With DFT (r2SCAN), we obtain for AgMg2InS4 [Cm] a highest thickness-shear piezoelectric coupling K² of 8.6 %, a maximum e$_{31}$,f of 0.51 C/m2 and a (e$_{31}$,f²/ε)_max of 3.0 GPa.
With DFT (r2SCAN), we obtain for Ca$_3$Al$_3$SbSi$_2$O$_{14}$ [#150] a highest thickness-shear piezoelectric coupling K² of 3.8 %, a maximum e$_{31}$,f of 0.81 C/m2 and a (e$_{31}$,f²/ε)_max of 5.5 GPa.